Calculated properties

Crystal & System & Theory & Shortest centre–ligand La–O bond length [Å] & max. La-O bond length (central atom to ligand) [Å] & IAO atomic charge at the La center [e] & Q_Bader of the central La [e] \\
\hline
gaseous La(mmp)3 & mmp: 1-methoxy-2-methyl-2-propoxo & PBE0-D3(BJ) & 2.227 & 2.716 & 1.24 & 2.21 \\